DFT results

When a surface O atom (bonded to Hf, and to S of the adsorbate; accepting an H bond from O; 0.2 Å above the adsorbate-free surface's top heavy atom) beside reacted SOCl2 (split into ClOS (on Hf and O) and Cl (on Hf)) on hydroxylated (-111) surface of monoclinic HfO₂ with 2.3 terminal and 2.3 bridging OH groups per nm² (adsorbed at a surface density of 0.76 × 10¹⁴ per cm²) is calculated with r2SCAN+rVV10 (remark: other products may be lower), the bond length O-Hf is 2.37 Å, the bond length O-S (to the adsorbate) is 1.50 Å and the hydrogen-bond length from H to its acceptor (accepted from O) is 1.74 Å.